Computed values

* amorphous SiO₂ surface bearing 4.1 OH groups per nm², reaction O-H* + HfCp(NMe2)3 → O-Hf(C5H5)(NMe2)2* + HNMe2 (HfCp(NMe2)3 = (cyclopentadienyl)tris(dimethylamido)hafnium) at a full inhibitor layer of methanesulfonic acid (bound by MeSO3H + OH* → CH3SO3* + H2O; 3.4 per nm²), less one molecule per cell,, supercell area of 1.45 nm²: optB88-vdW//r2SCAN+rVV10 (remark: not checked against measurements; a spectator ligand has slipped on or left its metal; one patch of a glass that a learned potential made; the slab has a lower form) reaction energy (from the separated reactants to the adsorbed products) -0.77 eV
* amorphous TiO₂ surface bearing 4.1 OH groups per nm², reaction C4H9S* + H* → BuSH at a full inhibitor layer of butanethiol (bound by BuSH + OH* → C4H9S* + H2O; 2.7 per nm²), supercell area of 1.46 nm²: optB88-vdW//r2SCAN+rVV10 (remark: r2SCAN+rVV10 missed its lab check on layers' densities and losses; one patch of a glass that a learned potential made; the reference surface relaxed to a lower form) reaction energy (to the adsorbed products) -0.26 eV, reaction energy (to the separated products) 0.85 eV, desorption energy of the gaseous product 1.11 eV